First-principles data

When Ge3As4 [Fd-3m, #227] is calculated with OFR2, the DOS near EF (about ±0.4 eV) is 0.532 states/eV per atom.
We ran r2SCAN meta-GGA on CaMgSn2O6 [R3, #146] and found that its maximum zone-centre phonon frequency ω_max of the modelled cell is 649.8 cm-1 and its CaSnO3–MgSnO3 mixing energy (R-3 endmembers as reference) is 14.06 meV/atom.